Simulation summary

Compound	Case	Method	Remark	Result
surface decomposition of CH$_3$CHCH$_2$* to CH$_3$CHCH* + H* on the Al termination of NiAl(100)	-	rev-vdW-DF2	this method missed its lab check	energy barrier for the surface reaction from the adsorbed initial state 1.22 eV; TS energy vs. gas-phase reactant -0.48 eV
the reaction CH3N(CH2)CH2CH2N* → CH2N(CH2)CH2CH2N* + H* on Co/Si-terminated CoSi2(110)	-	optB88-vdW//rev-vdW-DF2	the same calculation in rev-vdW-DF2 missed its lab check	energy barrier for the surface reaction from the adsorbed initial state 1.15 eV
reaction Ir(EtCp)(chd)* → Ir(cyclo[CH2CHCHCHCHCH])(EtCp)* + H* on Ir(111) precovered with 5.6 CO per nm²	1.61 nm² cell, chd: 1,3-cyclohexadiene	rev-vdW-DF2	this method missed its lab check on clean surfaces' barriers	energy barrier for the surface reaction from the adsorbed initial state 0.58 eV; coverage-induced shift of the transition-state energy from its clean-surface value, both relative to the gas phase 0.14 eV
the reaction NH3* → NH2* + H* on Rh(111) precovered with 1.9 (EtCp) per nm²	1.57 nm² cell	optB88-vdW//rev-vdW-DF2	the same calculation in rev-vdW-DF2 missed its lab check on clean surfaces' barriers	energy barrier for the surface reaction from the adsorbed initial state 1.17 eV; reverse barrier referenced to the products adsorbed separately 1.14 eV; TS energy vs. gas-phase reactant 0.45 eV
CH$_3$Cl* → CH$_3$* + Cl* step on the (101) face of Al/Cu-terminated θ-CuAl$_2$	-	rev-vdW-DF2	this method missed its lab check	energy barrier for the surface reaction from the adsorbed initial state 0.60 eV; TS energy vs. gas-phase reactant 0.31 eV
the reaction Sc(Me-amd)Cp2* → Sc(Me-amd)(Cp)* + (Cp)* on Al/Sc-terminated Al3Sc(111) precovered with 10.3 Sc per nm²	2.03 nm² cell, Me-amd: N,N'-dimethylacetamidinate	RPBE//rev-vdW-DF2	the program warned about an electronic state; an adsorbate's ring lies on the surface, and has nearly left its metal; an adsorbed state may be short-lived; it may split as it lands; the path may rise further; only an estimate, as no saddle converged	energy barrier for the surface reaction from the adsorbed initial state 0.03 eV
reaction Ru(CH2CHCHCH2)(PhEt)* → Ru(CH2CHCHCH2)* + PhEt* on Ru(0001) precovered with 7.5 O per nm²	1.59 nm² cell, PhEt: ethylbenzene	r²SCAN+rVV10//rev-vdW-DF2	the same calculation in rev-vdW-DF2 missed its lab check on clean surfaces' barriers; an adsorbate's ring lies on the surface, and has nearly left its metal; an adsorbed state may be short-lived; the saddle is mainly another motion than the bond's breaking	energy barrier for the surface reaction from the adsorbed initial state 0.08 eV
the reaction CoCp(CO)2* → Co(CO)2* + (Cp)* on Co/Si-terminated CoSi(100) precovered with 14.1 Si per nm²	1.56 nm² cell	RPBE//rev-vdW-DF2	the surface itself rearranges; the barrier may be too high, as the path starts above the reactants' lowest state; DFT didn't follow the whole path; the reactant is unbound in this method, so this means little	energy barrier for the surface reaction from the adsorbed initial state 0.16 eV
reaction Al(N(CH3)2)3* → Al(N(CH3)2)2* + N(CH3)2* on Al-terminated RuAl(100) precovered with 1.9 tmm per nm²	1.61 nm² cell, tmm: trimethylenemethane	rev-vdW-DF2	this method missed its lab check on clean surfaces' barriers	energy barrier for the surface reaction from the adsorbed initial state 0.70 eV; TS energy vs. gas-phase reactant -1.60 eV; coverage-induced shift of the transition-state energy from its clean-surface value, both relative to the gas phase 0.56 eV
H$_2$* → 2 H* on Al-terminated Al$_3$Ta(110) at 2.9 I nm⁻² precoverage	1.4 nm² of surface per periodic cell	RPBE//rev-vdW-DF2	the saddle is mainly another motion than the bond's breaking	energy barrier for the surface reaction from the adsorbed initial state 0.82 eV; reverse barrier referenced to the products adsorbed separately 1.27 eV; TS energy vs. gas-phase reactant 0.85 eV
the reaction Zn(C2H5)F* → ZnF* + C2H5* on Pt(111)	-	rev-vdW-DF2	this method missed its lab check; the saddle is mainly another motion than the bond's breaking	energy barrier for the surface reaction from the adsorbed initial state 0.18 eV; TS energy vs. gas-phase reactant -0.97 eV
the reaction SiBrCH3* → CH3* + SiBr* on Si-terminated HfSi(210) (axes b < c < a)	-	optB88-vdW//rev-vdW-DF2	the same calculation in rev-vdW-DF2 missed its lab check	energy barrier for the surface reaction from the adsorbed initial state 1.35 eV
CH$_3$CH$_2$CH$_2$CH(ads) → CH$_3$CH$_2$CH$_2$C(ads) + H(ads) on tetragonal MoSi$_2$(110) (Mo/Si termination)	-	optB88-vdW//rev-vdW-DF2	the same calculation in rev-vdW-DF2 missed its lab check	energy barrier for the surface reaction from the adsorbed initial state 0.24 eV
CHCC* → CH* + C2* on aluminum-terminated D0₂₃-phase ZrAl$_3$(110)	-	optB88-vdW//rev-vdW-DF2	the same calculation in rev-vdW-DF2 missed its lab check	energy barrier for the surface reaction from the adsorbed initial state 1.51 eV
the reaction CH3C(O)CHCCH* → CH2C(O)CHCCH* + H* on Sc/Si-terminated ScSi(010) (axes c < a < b)	-	r²SCAN+rVV10//rev-vdW-DF2	the same calculation in rev-vdW-DF2 missed its lab check	energy barrier for the surface reaction from the adsorbed initial state 1.10 eV
decomposition of SiHCl$_3$* to SiCl$_3$* + H* over Ni/Si-terminated NiSi(111) in the presence of preadsorbed atomic chlorine (6.9 atoms/nm²)	1.16 nm² of surface per periodic cell	RPBE//rev-vdW-DF2	the barrier may be too high, as the path starts above the reactants' lowest state; the layer rearranges into a higher form than its reference, and a lower one may exist; the reactant is unbound in this method, so this means little	energy barrier for the surface reaction from the adsorbed initial state 1.97 eV
loss of one H atom from adsorbed CH$_3$CH$_2$OH to the Mo(110) surface, leaving CH$_3$CH$_2$O* and H*, at a N(CH$_3$)$_2$ precoverage of 4.5 per nm²	1.12 nm² of surface per periodic cell	r²SCAN+rVV10//rev-vdW-DF2	the same calculation in rev-vdW-DF2 missed its lab check on clean surfaces' barriers; the layer rearranges into a higher form than its reference, and a lower one may exist	energy barrier for the surface reaction from the adsorbed initial state 0.22 eV; reverse barrier referenced to the products adsorbed separately 2.06 eV
elementary step WOF$_4$* → WOF$_3$* + F* on Si-terminated WSi$_2$(112) (tetragonal phase) at an initial F* coverage of 14.5 nm⁻²	1.24 nm² of surface per periodic cell	RPBE//rev-vdW-DF2	the surface itself rearranges; the layer has a lower arrangement that the search missed; the layer rearranges into a higher form than its reference, and a lower one may exist; may include a further rebuilding of the surface; the reactant is unbound in this method, so this means little	energy barrier for the surface reaction from the adsorbed initial state 2.71 eV
surface reaction SiH$_3$Cl* → SiH$_2$Cl* + H* over IrSi(011), Si-terminated, axes b < a < c, with a preadsorbed Cl density of 8.9 per nm²	1.57 nm² of surface per periodic cell	r²SCAN+rVV10//rev-vdW-DF2	the same calculation in rev-vdW-DF2 missed its lab check on clean surfaces' barriers; the saddle has no imaginary mode on a rigid slab; DFT didn't follow the whole path	energy barrier for the surface reaction from the adsorbed initial state 0.60 eV; coverage-induced shift of the transition-state energy from its clean-surface value, both relative to the gas phase 0.77 eV
Nb(CH$_3$)$_3$Cl$_2$* → Nb(CH$_2$)(CH$_3$)$_2$Cl$_2$* + H* over Si-terminated NbSi$_2$(10-12) in the presence of 3.3 N(CH$_3$)$_2$ per nm²	1.53 nm² of surface per periodic cell	optB88-vdW//rev-vdW-DF2	the same calculation in rev-vdW-DF2 missed its lab check on clean surfaces' barriers; the layer rearranges into a higher form than its reference, and a lower one may exist; the search may have missed a lower arrangement of the layer	energy barrier for the surface reaction from the adsorbed initial state 0.49 eV; TS energy vs. gas-phase reactant -0.28 eV; coverage-induced shift of the transition-state energy from its clean-surface value, both relative to the gas phase 0.79 eV
reaction Ni(CO)4* → Ni(CO)3* + CO* on Ni-terminated δ-Ni2Si(100) (axes b < a < c) precovered with 7.6 H per nm²	1.05 nm² of surface per periodic cell	r²SCAN+rVV10//rev-vdW-DF2	the same calculation in rev-vdW-DF2 missed its lab check on clean surfaces' barriers; the layer rearranges into a higher form than its reference, and a lower one may exist; an adsorbed state may be short-lived; it may split as it lands; the barrier may be too high, as the path starts above the reactants' lowest state	energy barrier for the surface reaction from the adsorbed initial state 0.45 eV
decomposition of SiHCl$_3$* into SiCl$_3$* and H* over Si-terminated C54 TiSi$_2$(111) with N(CH$_3$)$_2$ preadsorbed at 3.7 × 10¹⁴ cm⁻²	1.36 nm² of surface per periodic cell	rev-vdW-DF2	this method missed its lab check on clean surfaces' barriers; the barrier may be too high, as the path starts above the reactants' lowest state; the layer rearranges into a higher form than its reference, and a lower one may exist; DFT didn't follow the whole path	energy barrier for the surface reaction from the adsorbed initial state 1.11 eV; TS energy vs. gas-phase reactant 0.72 eV
dissociation of adsorbed SiH$_2$I$_2$ into SiHI$_2$* and H* on the Ru/Si-terminated (110) surface of CsCl-type RuSi at a Cl precoverage of 7.2 nm⁻²	0.97 nm² of surface per periodic cell	RPBE//rev-vdW-DF2	the layer rearranges into a higher form than its reference, and a lower one may exist; an adsorbed state may be short-lived; the surface itself rearranges; the reactant is unbound in this method, so this means little	energy barrier for the surface reaction from the adsorbed initial state 1.44 eV
bond-breaking step that turns adsorbed CH$_2$CHCC into adsorbed CHCHCC plus hydrogen adatom on Si/Ti-terminated Ti$_5$Si$_3$(0001)	-	optB88-vdW//rev-vdW-DF2	the same calculation in rev-vdW-DF2 missed its lab check; the program warned about an electronic state	energy barrier for the surface reaction from the adsorbed initial state 1.14 eV